PdPt2CoSi4 (space group Pm), ε_biax = +1% in the (100) plane by PBE → density of states within about 0.2 eV of the Fermi energy 0.310 states/eV per atom, strain energy per atom 2.395 meV per atom, direction-averaged in-plane stress σ_ip (positive for tension) 2.756 GPa
AsGaSe2Te (space group R3m) by LDA → density of states within about 0.2 eV of the Fermi energy 0.173 states/eV per atom
SnGe (space group F-43m) by r2SCAN+rVV10 (remark: doubtful) → density of states within about 0.2 eV of the Fermi energy 0.013 states/eV per atom
WGeSi (space group I4mm), at 12 GPa by LDA → density of states within about 0.2 eV of the Fermi energy 0.133 states/eV per atom
TaLuP2Cl2 (space group R-3m), at p = 6 GPa by r2SCAN+rVV10 → density of states within about 0.2 eV of the Fermi energy 0.444 states/eV per atom
PtIr (space group R-3m), +3% (10-10) biaxial strain, out-of-plane dimension fixed by PBEsol → density of states within about 0.2 eV of the Fermi energy 1.494 states/eV per atom, Fermi velocity averaged over the Fermi surface 4.367 10⁵ m/s, strain energy per atom 56.89 meV per atom, direction-averaged in-plane stress σ_ip (positive for tension) 19.10 GPa
Mn5FeSn2 (space group Amm2), at 5 GPa by PBEsol → density of states within about 0.2 eV of the Fermi energy 0.775 states/eV per atom, near-E_F spin polarization 24.30 %, maximum local spin moment 1.573 μ_B
Li3Sb (lithium antimonide) (space group P4/mmm) by PBEsol → density of states within about 0.2 eV of the Fermi energy 0.457 states/eV per atom, Fermi velocity averaged over the Fermi surface 5.546 10⁵ m/s
NiAs-type PtSb (space group P63/mmc) by r2SCAN → density of states within about 0.2 eV of the Fermi energy 0.445 states/eV per atom, Fermi velocity averaged over the Fermi surface 7.587 10⁵ m/s
PdCo2 (space group I4/mmm) by r2SCAN → density of states within about 0.2 eV of the Fermi energy 0.830 states/eV per atom, Fermi velocity averaged over the Fermi surface 3.943 10⁵ m/s, near-E_F spin polarization -67.62 %, maximum local spin moment 1.988 μ_B
K3Au3Bi2 (space group P-6m2) by PBE+rVV10L → density of states within about 0.2 eV of the Fermi energy 0.335 states/eV per atom
CuCaO2 (space group Cmcm) by PBEsol → density of states within about 0.2 eV of the Fermi energy 0.171 states/eV per atom
Ge2SbGaTe5 (space group P3m1), ε_biax = -1.5% in the (0001) plane by LDA+SOC → density of states within about 0.2 eV of the Fermi energy 0.363 states/eV per atom
InB4Sb5 (space group R3m) by LDA (remark: doubtful) → density of states within about 0.2 eV of the Fermi energy 0.251 states/eV per atom
CdAuLu6 (space group Pm-3), at p = 4 GPa by r2SCAN → density of states within about 0.2 eV of the Fermi energy 0.862 states/eV per atom
Nb2CB (space group R-3m), at the lattice parameters of Mo2CB by PBE → density of states within about 0.2 eV of the Fermi energy 0.373 states/eV per atom, Fermi velocity averaged over the Fermi surface 5.201 10⁵ m/s